* Cu3Ge in #123, keeping the Pd3Ge lattice: r²SCAN density of states within about 0.4 eV of the Fermi level 0.343 states/eV per atom
* Na2AsF5 in #107: HSE06 (remark: without LO-TO splitting) highest zone-center phonon frequency 660 cm-1
* ScPdCuGe2 in I-4m2, -2.4% biaxial strain in the (001) plane: rMS-RPBEl volume 16.1 Å³/atom
* La2PtPdP2 in #187, biaxial ε_∥ = +2%, (0001) plane: PBEsol calculated band gap 0.00 eV